Computed values

| crystal | system | functional | remark | lowest segregation energy, referenced to a substitutional site in bulk NiSi2 (negative values favour segregation) [eV] |
|---|---|---|---|---|
| Ti on the Si sublattice at the Σ5 (210)[001] symmetric tilt GB of NiSi2 with the fluorite structure | areal solute density 1/1.30 nm⁻² | RPBE | not checked against measurements; the solute relaxes over 1 Å off that site | -0.73 |